First-principles data

With PBE0-D3(BJ), we obtain for the gas-phase reaction Zr(NMe2)3(NiPr2) → ZrH(NMe2)3 + iPrN=CMe2 (remark: not checked against measurements) a 298 K reaction enthalpy of 174.9 kJ mol⁻¹ and a reaction entropy ΔSr (298 K, 1 bar) of 198 J/(mol K).
Calculations on the gas-phase reaction Ir(acac)(CO)2 + H2 → IrH(CO)2 + Hacac (acac: acetylacetonato) with r²SCAN-D4//PBE0-D3(BJ) (remark: not checked against measurements) yield a 298 K reaction enthalpy of 191.2 kJ mol⁻¹.
Calculations on the gas-phase reaction Li(OMe) → LiH + HCHO with CCSD(T)//PBE0-D3(BJ) (remark: not checked against measurements) yield a 298 K reaction enthalpy of 229.0 kJ mol⁻¹.
Calculations on the gas-phase ligand exchange TiBr4 + AlI3 → TiBr3I + AlBrI2 with ωB97M-V//ωB97X-D3(BJ) (remark: not checked against measurements) yield a ΔHr(T = 298 K) of 2.3 kJ mol⁻¹, a free enthalpy of reaction ΔrG at 100 °C and 1 bar of -5.1 kJ mol⁻¹, a free enthalpy of reaction ΔrG at 200 °C and 1 bar of -7.0 kJ mol⁻¹, a free enthalpy of reaction ΔrG at 300 °C and 1 bar of -9.0 kJ mol⁻¹ and a free enthalpy of reaction ΔrG at 400 °C and 1 bar of -10.9 kJ mol⁻¹.
With r²SCAN-D4//PBE0-D3(BJ), we obtain for the gas-phase reaction LaEt3 + H2O → LaEt2(OH) + C2H6 (remark: not checked against measurements) a 298 K reaction enthalpy of -188.6 kJ mol⁻¹.
Calculations on the gas-phase reaction P(NHMe)3 → PH(NHMe)2 + HN=CH2 with CCSD(T)//PBE0-D3(BJ) (remark: not checked against measurements) yield a 298 K reaction enthalpy of 124.1 kJ mol⁻¹.
Calculations on the gas-phase reaction WF6 + B(OH)(OSiH3)2 → W(OB(OSiH3)2)F5 + HF (second reactant: a molecular model of boron's hydroxyl; surface modeled: silica) with ωB97M-V//ωB97X-D3(BJ) (remark: not checked against measurements) yield a ΔHr(T = 298 K) of 12.7 kJ mol⁻¹, a free enthalpy of reaction ΔrG at 100 °C and 1 bar of 13.7 kJ mol⁻¹, a free enthalpy of reaction ΔrG at 200 °C and 1 bar of 15.0 kJ mol⁻¹, a free enthalpy of reaction ΔrG at 300 °C and 1 bar of 16.4 kJ mol⁻¹ and a free enthalpy of reaction ΔrG at 400 °C and 1 bar of 17.8 kJ mol⁻¹.
With ωB97M-V//PBE0-D3(BJ), we obtain for the gas-phase reaction RuH2(PF3)4 + NH3 → RuH(NH2)(PF3)4 + H2 (remark: not checked against measurements; a species has a lower, rearranged form) a 298 K reaction enthalpy of 195.2 kJ mol⁻¹, a Gibbs free energy of reaction at 298 K and 1 bar of 205 kJ mol⁻¹, a Gibbs free energy of reaction at 500 K and 1 bar of 212 kJ mol⁻¹ and a Gibbs free energy of reaction at 700 K and 1 bar of 217 kJ mol⁻¹.
Calculations on the gas-phase reaction RuO4 + Si(NH2)3 → RuO3 + Si(O)(NH2)3 (second reactant: a molecular model of a K centre, which is a threefold Si with an unpaired electron; surface modeled: silicon nitride) with r²SCAN-D4//ωB97X-D3(BJ) (remark: not checked against measurements; the pair has a much lower bound form, so the molecule may stay on the site instead) yield a ΔHr(T = 298 K) of -62.9 kJ mol⁻¹.
With PBE0-D3(BJ)//ωB97X-D3(BJ), we obtain for the gas-phase ligand exchange MoH2Cp2 + SiH3N(CH3)2 → MoH(N(CH3)2)Cp2 + SiH4 (remark: not checked against measurements) a ΔHr(T = 298 K) of 87.4 kJ mol⁻¹.
Calculations on the homogeneous gas-phase silylation step SiH3N(CH3)2 + SiHCl3 → SiH3SiCl3 + HN(CH3)2 with r²SCAN-D4//ωB97X-D3(BJ) (remark: not checked against measurements) yield a ΔHr(T = 298 K) of 41.3 kJ mol⁻¹.
Calculations on the gas-phase reaction Ge(NEt2)2 → Ge(NHEt)(NEt2) + C2H4 with PBE0-D3(BJ) (remark: not checked against measurements) yield a 298 K reaction enthalpy of 69.5 kJ mol⁻¹ and a reaction entropy ΔSr (298 K, 1 bar) of 173 J/(mol K).
With r²SCAN-D4//ωB97X-D3(BJ), we obtain for the PtCl(CO)2 + SiCl4 abstraction channel of the gas-phase PtCl2(CO)2 + SiCl3 reaction (remark: the same calculation in ωB97M-V missed its lab check on transition metals' reaction enthalpies; strong spin-orbit coupling is left out) a ΔHr(T = 298 K) of -119.6 kJ mol⁻¹.
Calculations on the bimolecular oxidative-addition reaction between RhCl(PF3)(g) and CH4(g) producing RhH(CH3)Cl(PF3)(g) with ωB97M-V//ωB97X-D3(BJ) (remark: this method missed its lab check on transition metals' reaction enthalpies) yield a ΔHr(T = 298 K) of -41.8 kJ mol⁻¹, a free enthalpy of reaction ΔrG at 100 °C and 1 bar of 10.1 kJ mol⁻¹, a free enthalpy of reaction ΔrG at 200 °C and 1 bar of 24.1 kJ mol⁻¹, a free enthalpy of reaction ΔrG at 300 °C and 1 bar of 37.8 kJ mol⁻¹ and a free enthalpy of reaction ΔrG at 400 °C and 1 bar of 51.4 kJ mol⁻¹.
With ωB97M-V//ωB97X-D3(BJ), we obtain for the gas-phase reaction MoO2Br2 + Si(NH2)(OSiH3)3 → MoO(NHSi(OSiH3)3)(OH)Br2 (second reactant: a molecular model of an amino group on oxide; surface modeled: silicon oxynitride) (remark: not checked against measurements; the new group bends back onto the metal, which a surface may not allow) a ΔHr(T = 298 K) of -5.7 kJ mol⁻¹, a free enthalpy of reaction ΔrG at 100 °C and 1 bar of 77.7 kJ mol⁻¹, a free enthalpy of reaction ΔrG at 200 °C and 1 bar of 99.8 kJ mol⁻¹, a free enthalpy of reaction ΔrG at 300 °C and 1 bar of 121.6 kJ mol⁻¹ and a free enthalpy of reaction ΔrG at 400 °C and 1 bar of 143.1 kJ mol⁻¹.
With ωB97M-V//ωB97X-D3(BJ), we obtain for the bimolecular oxidative-addition reaction between Ni(CO)3(g) and H2(g) producing NiH2(CO)3(g) (remark: this method missed its lab check on transition metals' reaction enthalpies; a species has a lower, rearranged form; the path may end in a higher isomer of the product) a ΔHr(T = 298 K) of 57.7 kJ mol⁻¹, a free enthalpy of reaction ΔrG at 100 °C and 1 bar of 104.3 kJ mol⁻¹, a free enthalpy of reaction ΔrG at 200 °C and 1 bar of 117.0 kJ mol⁻¹, a free enthalpy of reaction ΔrG at 300 °C and 1 bar of 129.7 kJ mol⁻¹ and a free enthalpy of reaction ΔrG at 400 °C and 1 bar of 142.5 kJ mol⁻¹.
Calculations on the gas-phase reaction La(iPrCp)3 + NH3 → La(iPrCp)2(NH2) + iPrCpH with r²SCAN-D4//PBE0-D3(BJ) (remark: not checked against measurements) yield a 298 K reaction enthalpy of 123.7 kJ mol⁻¹.
With ωB97M(2)//PBE0-D3(BJ), we obtain for the gas-phase reaction Ta(NEtMe)5 + NH3 → Ta(NH2)(NEtMe)4 + HNEtMe (remark: not checked against measurements) a 298 K reaction enthalpy of -0.6 kJ mol⁻¹.
With optB88-vdW//PBE0-D3(BJ), we obtain for the gas-phase reaction CH3I → CH3 + I a ΔHr(T = 298 K) of 231.9 kJ mol⁻¹.
With ωB97M-V//PBE0-D3(BJ), we obtain for the gas-phase reaction TiI4 + H2O → TiI3(OH) + HI (remark: not checked against measurements) a 298 K reaction enthalpy of -8.3 kJ mol⁻¹, a Gibbs free energy of reaction at 298 K and 1 bar of -20 kJ mol⁻¹, a Gibbs free energy of reaction at 500 K and 1 bar of -29 kJ mol⁻¹ and a Gibbs free energy of reaction at 700 K and 1 bar of -39 kJ mol⁻¹.
Calculations on the bimolecular oxidative-addition reaction between Ru(CO)3(g) and NH3(g) producing RuH(NH2)(CO)3(g) with CCSD(T)//ωB97X-D3(BJ) (remark: the same calculation in ωB97M-V missed its lab check on transition metals' reaction enthalpies) yield a ΔHr(T = 298 K) of -126.0 kJ mol⁻¹.
With r²SCAN-D4//PBE0-D3(BJ), we obtain for the gas-phase reaction Y(acac)3 + H2O → Y(OH)(acac)2 + Hacac (acac: acetylacetonato) (remark: not checked against measurements) a 298 K reaction enthalpy of 86.7 kJ mol⁻¹.
Calculations on the gas-phase reaction TiCl3(OMe) → TiHCl3 + HCHO with CCSD(T)//PBE0-D3(BJ) (remark: not checked against measurements) yield a 298 K reaction enthalpy of 275.1 kJ mol⁻¹.
With ωB97M(2)//PBE0-D3(BJ), we obtain for the gas-phase reaction AsH2(NMe2) → AsH + HNMe2 (remark: not checked against measurements) a 298 K reaction enthalpy of 132.8 kJ mol⁻¹.
With PBE0-D3(BJ), we obtain for the gas-phase reaction AlMe2Cl + NH3 → AlMeCl(NH2) + CH4 (remark: not checked against measurements) a 298 K reaction enthalpy of -90.6 kJ mol⁻¹ and a reaction entropy ΔSr (298 K, 1 bar) of -17 J/(mol K).
Calculations on the homogeneous gas-phase silylation step MoO2Cl2 + SiH4 → MoO2(SiH3)Cl + HCl with ωB97M-V//ωB97X-D3(BJ) (remark: not checked against measurements; a species has a lower, rearranged form) yield a ΔHr(T = 298 K) of 106.0 kJ mol⁻¹, a free enthalpy of reaction ΔrG at 100 °C and 1 bar of 99.1 kJ mol⁻¹, a free enthalpy of reaction ΔrG at 200 °C and 1 bar of 97.3 kJ mol⁻¹, a free enthalpy of reaction ΔrG at 300 °C and 1 bar of 95.4 kJ mol⁻¹ and a free enthalpy of reaction ΔrG at 400 °C and 1 bar of 93.3 kJ mol⁻¹.
Calculations on gas-phase ligand exchange between ZnCl2 and BH3 to form ZnHCl and BH2Cl with ωB97M-V//ωB97X-D3(BJ) (remark: not checked against measurements) yield a ΔHr(T = 298 K) of 9.5 kJ mol⁻¹, a free enthalpy of reaction ΔrG at 100 °C and 1 bar of 3.0 kJ mol⁻¹, a free enthalpy of reaction ΔrG at 200 °C and 1 bar of 1.1 kJ mol⁻¹, a free enthalpy of reaction ΔrG at 300 °C and 1 bar of -1.0 kJ mol⁻¹ and a free enthalpy of reaction ΔrG at 400 °C and 1 bar of -3.1 kJ mol⁻¹.
Calculations on the gas-phase reaction H2O + SiF(OSiH3)3 → HF + Si(OH)(OSiH3)3 (second reactant: a molecular model of a fluoride; surface modeled: silica) with PW6B95-D3(BJ)//ωB97X-D3(BJ) (remark: not checked against measurements) yield a ΔHr(T = 298 K) of 41.1 kJ mol⁻¹.
With ωB97M(2)//PBE0-D3(BJ), we obtain for the gas-phase reaction Pt(acac)2 + H2 → PtH(acac) + Hacac (acac: acetylacetonato) (remark: not checked against measurements) a 298 K reaction enthalpy of 182.5 kJ mol⁻¹.
Calculations on the gas-phase reaction Sc(NiPr2)3 → Sc(NHiPr)(NiPr2)2 + propene with ωB97M(2)//PBE0-D3(BJ) (remark: not checked against measurements) yield a 298 K reaction enthalpy of 68.5 kJ mol⁻¹.
With PBE0-D3(BJ)//ωB97X-D3(BJ), we obtain for the gas-phase oxidative addition RhCl(PF3) + CH3CH2I → Rh(C2H5)ClI(PF3) (remark: the same calculation in ωB97M-V missed its lab check on transition metals' reaction enthalpies) a ΔHr(T = 298 K) of -181.5 kJ mol⁻¹.
With rev-vdW-DF2//PBE0-D3(BJ), we obtain for the gas-phase reaction Al(CH3CH(CH2)CH3)2(MeCp) → Al(MeCp) + CH3CH(CH3)CH2CH2CH(CH3)CH3 (remark: not checked against measurements) a ΔHr(T = 298 K) of 21.0 kJ mol⁻¹.